| Crystal | Space group | Theory | Calculated bandgap energy [eV] |
|---|---|---|---|
| K2AlF5·H2O | Cmcm | HSE06 | 8.35 |
| CuSc4C2 | Cmcm | r2SCAN | 0.00 |
| BaHfGeO5 | C2/c | HSE06 | 5.36 |
| Fe2NaRbCl8 | C2/m | HSE06 | 3.66 |